DFT results

Calculations on the reaction HCl(g) → Cl(surface) + 1/2 H2(g) on initially bare Ge(100), with buckled dimers (p(2×2)), after adsorbing 12.5 Cl per nm² (1.28 nm² cell) with HSE06//r2SCAN+rVV10 (remark: r2SCAN+rVV10 missed its lab check on metals; a rebuilt layer, which a real surface needn't reach) yield a coverage-averaged reaction energy, 0 → this coverage of -0.60 eV.

With RPBE//r2SCAN+rVV10, we obtain for the reaction NH3(g) → N(surface) + 3/2 H2(g) on initially clean Cu(110) after adsorption of 11.2 N atoms per nm² (0.72 nm² cell) (remark: r2SCAN+rVV10 missed its lab check; a rebuilt layer, which a real surface needn't reach) a coverage-averaged reaction energy, 0 → this coverage of 2.07 eV.

With HSE06//r2SCAN+rVV10, we obtain for the reaction OH(surface) + HCl(g) → Cl(surface) + H2O(g) on Si(100)-(2×1) slab, one OH plus one H per dimer, every OH on the same row side, after Cl substitution of 3.4 OH per square nanometre (1.18 nm² cell) (remark: r2SCAN+rVV10 missed its lab check on metals) a coverage-averaged reaction energy, 0 → this coverage of -0.18 eV and a mean ΔE_rxn from 2.5 nm⁻² up to this coverage of -0.17 eV.

With rev-vdW-DF2//r2SCAN+rVV10, we obtain for the reaction I(g) → I(surface) on initially bare RuAl(110), after adsorbing 1.0 I per nm² (1.00 nm² cell) (remark: r2SCAN+rVV10 missed its lab check; its electronic state is in doubt; r2SCAN+rVV10's magnetism here may be an artefact) a coverage-averaged reaction energy, 0 → this coverage of -3.25 eV.

Calculations on the reaction O(surface) + F2(g) → 2 F(surface) + 1/2 O2(g) on F-substituted α-cristobalite SiO2(101) (4.9 F/nm² before substitution, 1.2 O/nm² removed, 2 F added per O removed) (1.63 nm² cell) with r2SCAN+rVV10 (remark: not checked against measurements) yield a coverage-averaged reaction energy, 0 → this coverage of -4.01 eV.

With r2SCAN+rVV10, we obtain for the reaction HCl(g) → HCl(surface, split or whole) on GaN(0001), with OH on three in four of the top Ga atoms and H2O on the rest, after adsorbing 1.9 HCl per nm² (1.05 nm² cell) (remark: not checked against measurements; a rebuilt layer, which a real surface needn't reach; the polar slab has an unscreened field; the starting surface has a lower form) a coverage-averaged reaction energy, 0 → this coverage of -1.42 eV and a mean ΔE_rxn from 1.0 nm⁻² up to this coverage of -1.37 eV.

Calculations on the reaction 1/2 H2(g) → H(surface) on initially clean Ni(111) after adsorption of 19.2 H atoms per nm² (0.62 nm² cell) with r2SCAN+rVV10 (remark: this method missed its lab check) yield a coverage-averaged reaction energy, 0 → this coverage of -0.56 eV and a mean ΔE_rxn from 14.4 nm⁻² up to this coverage of -0.57 eV.

Calculations on the reaction F(g) → F(surface) on F adsorbed on clean AlN(10-10), coverage 13.0 nm⁻² (0.93 nm² cell) with rev-vdW-DF2//r2SCAN+rVV10 (remark: not checked against measurements; a rebuilt layer, which a real surface needn't reach; not fully relaxed) yield a coverage-averaged reaction energy, 0 → this coverage of -5.05 eV.

With rev-vdW-DF2//r2SCAN+rVV10, we obtain for the reaction O(surface) + F2(g) → 2 F(surface) + 1/2 O2(g) on rearranged, initially bare monoclinic HfO2(001) surface in which 0.9 O atoms per nm² have each been replaced by 2 F (1.05 nm² cell) (remark: not checked against measurements; a rebuilt layer, which a real surface needn't reach) a coverage-averaged reaction energy, 0 → this coverage of -5.86 eV.

With RPBE//r2SCAN+rVV10, we obtain for the reaction H(surface) + HBr(g) → Br(surface) + H2(g) on 2×1-reconstructed Si0.5Ge0.5(100) surface, one H per dimer atom, after 0.8 H per square nanometre are replaced by Br (1.23 nm² cell) (remark: r2SCAN+rVV10 missed its lab check on metals; one random arrangement of the alloy) a coverage-averaged reaction energy, 0 → this coverage of -0.69 eV.

With r2SCAN+rVV10, we obtain for the reaction HBr(g) → Br(surface) + 1/2 H2(g) on Br adsorbed on clean NiAl(110), coverage 17.3 nm⁻² (0.92 nm² cell) (remark: this method missed its lab check; a rebuilt layer, which a real surface needn't reach) a coverage-averaged reaction energy, 0 → this coverage of -0.90 eV.

With RPBE//r2SCAN+rVV10, we obtain for the reaction HBr(g) → HBr(surface, split or whole) on rearranged clean β-Ga2O3(010) + 5.1 adsorbed HBr per nm² (1.37 nm² cell) (remark: not checked against measurements; a rebuilt layer, which a real surface needn't reach) a coverage-averaged reaction energy, 0 → this coverage of -1.32 eV and a mean ΔE_rxn from 2.9 nm⁻² up to this coverage of -0.57 eV.